DFT results

Crystal	System	Theory	Remark	Number of contacts per unit area between film Zr and electrode N atoms [per nm²]	Shortest distance from a film zirconium atom to an electrode nitrogen atom [Å]	Average Zr–N contact length (Zr in the film, N in the electrode) [Å]	Number of contacts per unit area between film Zr and electrode Nb atoms [per nm²]	Shortest distance from a film zirconium atom to an electrode niobium atom [Å]	Average Zr–Nb contact length (Zr in the film, Nb in the electrode) [Å]
(001)-oriented polar orthorhombic Hf0.5Zr0.5O2 (space group Pca2_1) between short-circuited nitrogen-terminated NbN(111) electrodes	8 cation planes thick, ordered alloy, rock-salt NbN strained to fit the film, abrupt single-domain model, polarization counted from cubic fluorite, at the interface that the polarization points toward	r2SCAN+rVV10	not checked against measurements; an electrode reconstructed; the film reconstructed here	7.6	2.22	2.50	11.4	3.07	3.57